Computed values

crystal	symmetry	system	theory	remark	isotropic ⁶⁹Ga hyperfine coupling a [MHz]	axial ⁶⁹Ga hyperfine coupling b (A∥ = a + 2b) [MHz]
GaN	-	interstitial gold, charge 0, spin 1/2, about C1 symmetry, nucleus: Ga with 4 N at 1.93 to 1.95 Å, 4.92 Å from the atom with the most spin	HSE06	the isotropic part lacks core polarization	88.6	4.13
beta-Ga₂O₃	No. 12	interstitial carbon, charge +1, spin 1/2, about C1 symmetry, nucleus: Ga with 6 O at 1.91 to 2.10 Å, 2.76 Å from the atom with the most spin	PBEsol on HSE06 geometries	this charge is never the stable one; the isotropic part lacks core polarization	141	2.68
GaAs	-	interstitial tantalum, charge +2, spin 3/2, about Td symmetry, nucleus: Ga with 4 As at 2.37 to 2.54 Å and 1 Ta at 2.68 Å, 2.68 Å from the atom with the most spin, mean of 4 alike	PBEsol on HSE06 geometries	the isotropic part lacks core polarization	1.76	2.24